First-principles data

According to r2SCAN, an O atom (bonded to 3 In and 1 Ga; 3.03 Å from the defect) at an O vacancy holding one H (charge -1; as H on metal; the missing O was bonded to 2 In and 1 Ga; nearest metals Zn at 1.7 Å, In at 2.0 Å, In at 2.5 Å, Zn at 3.0 Å and Ga at 3.5 Å) in amorphous phase of InGaZnO4 (270 K/ps quench) (remark: such values missed their lab check; a learned potential made the glass; it may ionize in a larger cell; metals trap two of the electrons, and in HSE06 such forms are almost never as stable as charge +1) has a nuclear quadrupole coupling constant C_Q of ¹⁷O of -2.44 MHz and a ηQ of 0.64.
At the r2SCAN level, an O atom (bonded to 2 In and 1 Zn; to 2 In, 1 Ga and 1 Zn without the defect; 2.02 Å from the defect) at an O vacancy (charge +2; the missing O was bonded to 3 In and 1 Zn; nearest metals Zn at 1.9 Å, In at 2.3 Å, In at 2.4 Å, In at 2.6 Å and In at 3.4 Å) in a-In–Ga–Zn–O with cation ratio In:Ga:Zn = 3:1:2 (remark: such values missed their lab check; a learned potential made the glass; includes a lasting rearrangement of the glass; the sign means little, as η is near 1) shows a nuclear quadrupole coupling constant C_Q of ¹⁷O of -3.82 MHz and a ηQ of 0.99.
According to LAK on r²SCAN geometries, an O atom (bonded to 1 In, 2 Ga and 1 Zn; 3.54 Å from the defect) at an O vacancy holding two H (charge 0; as two H on metals; the missing O was bonded to 1 Ga and 3 Zn; nearest metals Ga at 1.8 Å, Zn at 2.0 Å, Zn at 2.2 Å, Zn at 2.2 Å and Ga at 3.0 Å) in a-In–Ga–Zn–O with cation ratio In:Ga:Zn = 1:3:2 (remark: such values missed their lab check; a learned potential made the glass) has a nuclear quadrupole coupling constant C_Q of ¹⁷O of 4.01 MHz.
At the LAK on r²SCAN geometries level, an O atom (neighbours In at 2.09 Å (which has 6 O), In at 2.14 Å (5 O), In at 2.17 Å (6 O), In at 2.20 Å (5 O); 3.01 Å from the defect) at an O vacancy (charge 0; the missing O was bonded to 4 In; nearest metals In at 1.6 Å, In at 1.8 Å, In at 2.2 Å, In at 2.5 Å and In at 3.6 Å) in In2O3 in the amorphous phase (remark: such values missed their lab check; a learned potential made the glass) shows a nuclear quadrupole coupling constant C_Q of ¹⁷O of -1.63 MHz and a ηQ of 0.24.
According to LAK on r²SCAN geometries, an O atom (bonded to 4 Zn; 3.98 Å from the defect) at an O vacancy holding two H (charge +2; as one H on metal and a hydroxyl; the missing O was bonded to 2 In and 2 Zn; nearest metals In at 2.0 Å, Zn at 2.5 Å, In at 2.8 Å, Zn at 3.1 Å and Zn at 3.5 Å) in a-In–Ga–Zn–O with cation ratio In:Ga:Zn = 1:1:2 (remark: such values missed their lab check; a learned potential made the glass) has a nuclear quadrupole coupling constant C_Q of ¹⁷O of 1.80 MHz.
At the r2SCAN level, an O atom (bonded to 3 Ga; 2.29 Å from the defect) at an O vacancy holding two H (charge 0; as two H on metals; the missing O was bonded to 4 Ga; nearest metals Ga at 1.6 Å, Ga at 2.1 Å, Ga at 2.3 Å, Ga at 2.3 Å and Ga at 3.2 Å) in a-InGaO (In:Ga = 1:2) (remark: such values missed their lab check; a learned potential made the glass) shows a nuclear quadrupole coupling constant C_Q of ¹⁷O of 5.48 MHz and a ηQ of 0.14.
At the r2SCAN level, an O atom (bonded to 2 In and 2 Ga at 1.93 to 2.22 Å) in amorphous In-Ga-Zn oxide (In:Ga:Zn = 10:1:1) (defect-free, quenched sample 3) (remark: such values missed their lab check; a learned potential made the glass; the sign means little, as η is near 1) shows a nuclear quadrupole coupling constant C_Q of ¹⁷O of 1.43 MHz and a ηQ of 0.99.
According to r2SCAN, an O atom (bonded to 1 In, 1 Ga and 1 Zn; 2.88 Å from the defect) at interstitial H (charge -1; as a hydroxyl; nearest metals Zn at 2.4 Å, Zn at 2.5 Å, In at 2.8 Å, In at 2.9 Å and In at 2.9 Å) in amorphous In-Ga-Zn oxide (In:Ga:Zn = 2:2:1) (remark: such values missed their lab check; a learned potential made the glass; metals trap two of the electrons, and in HSE06 such forms are almost never as stable as charge +1; includes a lasting rearrangement of the glass) has a nuclear quadrupole coupling constant C_Q of ¹⁷O of 5.52 MHz and a ηQ of 0.47.
According to LAK on r²SCAN geometries, an O atom (bonded to 2 In and 2 Zn; 3.67 Å from the defect) (the lower in coupling of 2 such) at interstitial H (charge -1; as H on metal; nearest metals Zn at 1.6 Å, In at 2.0 Å, Zn at 2.8 Å, Zn at 3.5 Å and Zn at 3.6 Å) in a-In–Ga–Zn–O with cation ratio In:Ga:Zn = 2:1:2 (remark: such values missed their lab check; a learned potential made the glass; usually not the lowest form at this charge; the sign means little, as η is near 1) has a nuclear quadrupole coupling constant C_Q of ¹⁷O of 2.36 MHz.
At the r2SCAN level, an O atom (bonded to 1 In, 1 Ga and 2 Zn; 3.42 Å from the defect) at interstitial H (charge -1; as H on metal; nearest metals Zn at 1.5 Å, Ga at 2.1 Å, In at 3.3 Å, Zn at 3.4 Å and Ga at 3.5 Å) in a-In–Ga–Zn–O with cation ratio In:Ga:Zn = 1:2:1 (remark: such values missed their lab check; a learned potential made the glass; usually not the lowest form at this charge; includes a lasting rearrangement of the glass) shows a nuclear quadrupole coupling constant C_Q of ¹⁷O of 2.88 MHz and a ηQ of 0.76.
According to LAK on r²SCAN geometries, an O atom (bonded to 3 Ga; 3.65 Å from the defect) at interstitial H (charge +1; as a hydroxyl; nearest metals Ga at 2.6 Å, Zn at 2.6 Å, Ga at 2.6 Å, Ga at 2.9 Å and Ga at 3.3 Å) in a-In–Ga–Zn–O with cation ratio In:Ga:Zn = 2:3:1 (remark: such values missed their lab check; a learned potential made the glass) has a nuclear quadrupole coupling constant C_Q of ¹⁷O of 5.52 MHz.
According to HSE06 on r²SCAN geometries, an O atom (bonded to 1 In and 3 Zn at 1.98 to 2.16 Å) in a-In–Ga–Zn–O with cation ratio In:Ga:Zn = 5:1:3 (defect-free, quenched sample 1) (remark: such values missed their lab check; a learned potential made the glass; the sign means little, as η is near 1) has a nuclear quadrupole coupling constant C_Q of ¹⁷O of 1.85 MHz.
At the HSE06 on r²SCAN geometries level, an O atom (bonded to 1 In, 1 Ga and 1 Zn; to 1 In, 1 Ga and 2 Zn without the defect; 3.69 Å from the defect) at interstitial H (charge -1; as a hydroxyl; nearest metals Zn at 2.3 Å, Zn at 2.4 Å, In at 2.7 Å, In at 2.7 Å and In at 3.1 Å) in a-In–Ga–Zn–O with cation ratio In:Ga:Zn = 5:1:6 (remark: such values missed their lab check; a learned potential made the glass; metals trap two of the electrons, and in HSE06 such forms are almost never as stable as charge +1; includes a lasting rearrangement of the glass) shows a nuclear quadrupole coupling constant C_Q of ¹⁷O of 3.64 MHz.
According to HSE06 on r²SCAN geometries, an O atom (bonded to 2 In and 2 Zn; 2.46 Å from the defect) at interstitial H (charge -1; as H on metal; nearest metals Zn at 1.6 Å, In at 2.0 Å, Zn at 2.3 Å, Zn at 2.8 Å and In at 3.3 Å) in a-InZnO (In:Zn = 1:2) (remark: such values missed their lab check; a learned potential made the glass; usually not the lowest form at this charge) has a nuclear quadrupole coupling constant C_Q of ¹⁷O of 1.99 MHz.
At the LAK on r²SCAN geometries level, an O atom (bonded to 1 In and 2 Ga; 3.10 Å from the defect) at an O vacancy holding two H (charge 0; as two H on metals; the missing O was bonded to 3 In and 1 Ga; nearest metals Ga at 1.8 Å, In at 2.3 Å, In at 2.7 Å, In at 2.7 Å and In at 3.4 Å) in amorphous In-Ga-Zn oxide (In:Ga:Zn = 3:1:1) (remark: such values missed their lab check; a learned potential made the glass) shows a nuclear quadrupole coupling constant C_Q of ¹⁷O of 4.55 MHz.
According to HSE06 on r²SCAN geometries, an O atom (bonded to 3 In and 1 Zn; 2.46 Å from the defect) at interstitial H (charge +1; as a hydroxyl; nearest metals Ga at 2.4 Å, In at 2.6 Å, In at 2.6 Å, In at 2.9 Å and Ga at 3.2 Å) in a-In–Ga–Zn–O with cation ratio In:Ga:Zn = 4:1:1 (remark: such values missed their lab check; a learned potential made the glass) has a nuclear quadrupole coupling constant C_Q of ¹⁷O of 2.08 MHz.
According to LAK on r²SCAN geometries, an O atom (bonded to 2 In and 1 Ga; 3.14 Å from the defect) at an O vacancy holding one H (charge -1; as H on metal; the missing O was bonded to 2 Ga and 1 Zn; nearest metals Ga at 1.7 Å, Ga at 1.9 Å, Zn at 2.4 Å, Ga at 2.6 Å and Ga at 3.7 Å) in a-In–Ga–Zn–O with cation ratio In:Ga:Zn = 2:1:1 (remark: such values missed their lab check; a learned potential made the glass; the structure isn't a minimum in HSE06; metals trap two of the electrons, and in HSE06 such forms are almost never as stable as charge +1) has a nuclear quadrupole coupling constant C_Q of ¹⁷O of 4.37 MHz.
At the r²SCAN with semicore states level, an O atom (bonded to 4 In at 2.16 to 2.37 Å) in a-InZnO (In:Zn = 2:1) (defect-free, quenched sample 2) (remark: such values missed their lab check; a learned potential made the glass) shows a nuclear quadrupole coupling constant C_Q of ¹⁷O of -2.54 MHz.
At the HSE06 on r²SCAN geometries level, an O atom (bonded to 1 In and 3 Zn; 3.89 Å from the defect) at interstitial H (charge -1; as a hydroxyl; nearest metals Zn at 2.4 Å, Zn at 2.4 Å, Zn at 2.6 Å, Zn at 2.8 Å and Zn at 2.9 Å) in a-InZnO (In:Zn = 1:5) (remark: such values missed their lab check; a learned potential made the glass; it may ionize in a larger cell; metals trap two of the electrons, and in HSE06 such forms are almost never as stable as charge +1; includes a lasting rearrangement of the glass) shows a nuclear quadrupole coupling constant C_Q of ¹⁷O of 5.81 MHz.
At the HSE06 on r²SCAN geometries level, an O atom (neighbours Ga at 1.83 Å (which has 5 O), Zn at 1.83 Å (4 O), Ga at 1.85 Å (4 O); 2.98 Å from the defect) at an O vacancy holding one H (charge +1; as H on metal; the missing O was bonded to 3 Ga; nearest metals Ga at 1.9 Å, Ga at 2.4 Å, Ga at 2.6 Å, Ga at 3.0 Å and Zn at 3.3 Å) in a-GaZnO (Ga:Zn = 2:1) (remark: such values missed their lab check; a learned potential made the glass; includes a lasting rearrangement of the glass) shows a nuclear quadrupole coupling constant C_Q of ¹⁷O of 6.65 MHz and a ηQ of 0.06.
At the HSE06 on r²SCAN geometries level, an O atom (bonded to 1 Ga and 2 Zn at 1.83 to 1.97 Å) in a-In–Ga–Zn–O with cation ratio In:Ga:Zn = 1:3:6 (defect-free, quenched sample 4) (remark: such values missed their lab check; a learned potential made the glass) shows a nuclear quadrupole coupling constant C_Q of ¹⁷O of 6.49 MHz.
According to LAK on r²SCAN geometries, an O atom (bonded to 2 In and 1 Ga at 1.81 to 2.21 Å) in a-InGaO (In:Ga = 1:1) (defect-free, quenched sample 2) (remark: such values missed their lab check; a learned potential made the glass) has a nuclear quadrupole coupling constant C_Q of ¹⁷O of 3.85 MHz.
At the HSE06 on r²SCAN geometries level, an O atom (bonded to 3 Ga; 3.71 Å from the defect) at an O vacancy (charge 0; the missing O was bonded to 3 Ga; nearest metals Ga at 1.3 Å, Ga at 1.7 Å, Ga at 3.0 Å, Ga at 3.2 Å and Ga at 3.3 Å) in Ga2O3 in the amorphous phase (remark: such values missed their lab check; a learned potential made the glass; includes a lasting rearrangement of the glass) shows a nuclear quadrupole coupling constant C_Q of ¹⁷O of 6.24 MHz.
At the LAK on r²SCAN geometries level, an O atom (bonded to 4 Zn; 2.58 Å from the defect) at an O vacancy holding one H (charge -1; as H on metal; the missing O was bonded to 1 Ga and 2 Zn; nearest metals Zn at 1.6 Å, Zn at 1.7 Å, Zn at 2.1 Å, Zn at 2.2 Å and Zn at 3.3 Å) in a-In–Ga–Zn–O with cation ratio In:Ga:Zn = 1:1:4 (remark: such values missed their lab check; a learned potential made the glass; it may ionize in a larger cell; metals trap two of the electrons, and in HSE06 such forms are almost never as stable as charge +1; includes a lasting rearrangement of the glass) shows a nuclear quadrupole coupling constant C_Q of ¹⁷O of -2.49 MHz.